Computed values

formula & symmetry & system & experiment & method & result \\
\hline
Pb$_3$Zn$_3$SeTe$_5$ & P3m1, #156 & under an applied pressure of 1.5 GPa & - & DFT (r2SCAN) & ρ 6.328 g cm⁻³; ⟨d$_{NN}$⟩ 2.756 Å; average nearest-neighbor distance at the 4-coordinate Pb site 3.109 Å \\
ZnAlCl4 & P-1 & - & - & r²SCAN+D3(BJ) & ρ 2.492 g cm⁻³; ⟨d$_{NN}$⟩ 2.171 Å; unit-cell edge length a 6.503 Å; lattice constant b 6.505 Å; c-axis length 8.797 Å; average distance from Zn to its 4 nearest neighbors 2.446 Å \\
SrO$_4$Br$_2$ & Ccce, #68 & - & - & HSE06+D3 & ρ 4.127 g cm⁻³; ⟨d$_{NN}$⟩ 1.844 Å; unit-cell edge length a 6.105 Å; lattice constant b 13.63 Å; c-axis length 6.022 Å; average nearest-neighbor distance at the 2-coordinate Br site 1.714 Å \\
K2CdPbO4 & I-42m & - & - & DFT (r2SCAN) & ρ 4.890 g cm⁻³; ⟨d$_{NN}$⟩ 2.228 Å; unit-cell edge length a 5.044 Å; c-axis length 12.33 Å; average nearest-neighbor distance at the 4-coordinate K site 2.593 Å \\
Cd5STe4 & Imm2 & - & - & DFT (r2SCAN) & ρ 5.554 g cm⁻³; ⟨d$_{NN}$⟩ 2.722 Å; unit-cell edge length a 4.542 Å; lattice constant b 22.77 Å; c-axis length 6.388 Å; average nearest-neighbor distance at the 4-coordinate Cd site 2.783 Å \\
WMoGe$_4$ & C2/m, #12 & - & - & DFT (r2SCAN) & ρ 10.49 g cm⁻³; ⟨d$_{NN}$⟩ 2.667 Å; unit-cell edge length a 8.833 Å; lattice constant b 3.321 Å; c-axis length 6.642 Å; β (conventional cell) 112.1 ° \\
ZnCd$_5$Te$_6$ & R3, #146 & - & - & DFT (r2SCAN) & ρ 5.660 g cm⁻³; ⟨d$_{NN}$⟩ 2.760 Å; unit-cell edge length a 7.926 Å; c-axis length 22.54 Å; average nearest-neighbor distance at the 4-coordinate Zn site 2.674 Å \\
ZnHg4Se5 & I-4m2 & - & - & DFT (PBEsol) & ρ 7.642 g cm⁻³; ⟨d$_{NN}$⟩ 2.596 Å; unit-cell edge length a 4.253 Å; c-axis length 30.34 Å; average nearest-neighbor distance at the 4-coordinate Zn site 2.479 Å \\
SnCdS2 & Pmmm & - & - & r²SCAN+rVV10 & ρ 5.595 g cm⁻³; ⟨d$_{NN}$⟩ 2.796 Å; unit-cell edge length a 3.951 Å; lattice constant b 3.965 Å; c-axis length 5.593 Å; average nearest-neighbor distance at the 3-coordinate Cd site 2.797 Å \\
FrNaCuPo$_2$ & I$\bar{4}$m2, #119 & - & - & DFT (r2SCAN) & ρ 6.923 g cm⁻³; ⟨d$_{NN}$⟩ 3.162 Å; unit-cell edge length a 5.080 Å; c-axis length 13.53 Å; average nearest-neighbor distance at the 8-coordinate Na site 3.264 Å \\
IrPd$_3$ & I4/mmm, #139 & - & - & DFT (r2SCAN) & ρ 14.51 g cm⁻³; ⟨d$_{NN}$⟩ 2.738 Å; unit-cell edge length a 3.906 Å; c-axis length 7.674 Å; average nearest-neighbor distance at the 12-coordinate Pd site 2.746 Å \\
Hf$_2$NbAu & P4/mmm, #123 & - & - & DFT (r2SCAN) & ρ 13.78 g cm⁻³; ⟨d$_{NN}$⟩ 2.927 Å; unit-cell edge length a 3.406 Å; c-axis length 6.719 Å; average nearest-neighbor distance at the 14-coordinate Hf site 3.131 Å \\
ScPdCdZn & F-43m & - & - & DFT (r2SCAN) & ρ 7.908 g cm⁻³; ⟨d$_{NN}$⟩ 2.821 Å; unit-cell edge length a 6.515 Å; average nearest-neighbor distance at the 8-coordinate Cd site 2.821 Å \\
PdIn & Pm$\bar{3}$m, #221 & +1.6% axial strain in the [110] direction & - & DFT (r2SCAN) & ρ 10.49 g cm⁻³; ⟨d$_{NN}$⟩ 2.817 Å; shortest center-to-vertex distance in the In coordination polyhedron 2.817 Å; distance from In to its farthest first-shell neighbor 2.850 Å; mean lateral strain ε$_{lat}$ -0.567 % \\
Nb$_2$RhNiCu$_2$Al$_2$ & P$\bar{4}$m2, #115 & - & - & DFT (r2SCAN) & ρ 7.830 g cm⁻³; ⟨d$_{NN}$⟩ 2.616 Å; unit-cell edge length a 4.292 Å; c-axis length 6.085 Å; average nearest-neighbor distance at the 14-coordinate Nb site 2.805 Å \\
CdAu$_5$Al & P4/mmm, #123 & - & - & DFT (r2SCAN) & ρ 14.66 g cm⁻³; ⟨d$_{NN}$⟩ 2.693 Å; unit-cell edge length a 4.258 Å; c-axis length 7.022 Å; average nearest-neighbor distance at the 12-coordinate Cd site 2.966 Å \\
VMoNbC3 & Imm2 & - & - & DFT (r2SCAN) & ρ 7.476 g cm⁻³; ⟨d$_{NN}$⟩ 2.136 Å; unit-cell edge length a 3.062 Å; lattice constant b 4.350 Å; c-axis length 9.198 Å; average nearest-neighbor distance at the 6-coordinate Mo site 2.183 Å \\
In3GaN4 & Pm & - & - & DFT (r2SCAN) & ρ 6.749 g cm⁻³; ⟨d$_{NN}$⟩ 2.052 Å; unit-cell edge length a 5.591 Å; lattice constant b 3.447 Å; c-axis length 6.004 Å; β (conventional cell) 90.09 ° \\
CaNi4GeP2 & P4/mmm & - & - & DFT (r2SCAN) & ρ 6.183 g cm⁻³; ⟨d$_{NN}$⟩ 2.347 Å; unit-cell edge length a 3.886 Å; c-axis length 7.280 Å; average nearest-neighbor distance at the 8-coordinate Ge site 2.374 Å \\
In$_3$Ga$_3$Sb$_2$As$_4$ & Cm, #8 & - & - & DFT (r2SCAN) & ρ 5.516 g cm⁻³; ⟨d$_{NN}$⟩ 2.549 Å; unit-cell edge length a 15.94 Å; lattice constant b 4.256 Å; c-axis length 10.12 Å; β (conventional cell) 105.7 ° \\
Sr$_3$CaO$_4$ & Pm$\bar{3}$m, #221 & -1% axial strain in the [001] direction & - & hybrid DFT (HSE06) & ρ 4.656 g cm⁻³; ⟨d$_{NN}$⟩ 2.518 Å; shortest center-to-vertex distance in the Ca coordination polyhedron 2.518 Å; distance from Ca to its farthest first-shell neighbor 2.549 Å; mean lateral strain ε$_{lat}$ 0.217 % \\
Cu$_2$HgGeS$_2$Se$_2$ & Fmm2, #42 & - & - & DFT (r2SCAN) & ρ 6.004 g cm⁻³; ⟨d$_{NN}$⟩ 2.348 Å; unit-cell edge length a 7.966 Å; lattice constant b 8.006 Å; c-axis length 10.80 Å; average nearest-neighbor distance at the 4-coordinate Ge site 2.330 Å \\
ScZrRhCu & F-43m & +2.25% biaxial strain in the (001) plane & - & DFT (r2SCAN) & ρ 7.181 g cm⁻³; ⟨d$_{NN}$⟩ 2.834 Å; shortest center-to-vertex distance in the Cu coordination polyhedron 2.834 Å; distance from Cu to its farthest first-shell neighbor 2.834 Å; strain component in the direction normal to (001) -2.644 % \\
Cu$_3$Sn & Pm$\bar{3}$m, #221 & - & Cu3Sn (phase not stated): density 8.9 g/cm³ (298 K) & DFT (r2SCAN) & ρ 9.149 g cm⁻³; ⟨d$_{NN}$⟩ 2.708 Å; unit-cell edge length a 3.829 Å; average nearest-neighbor distance at the 12-coordinate Sn site 2.708 Å \\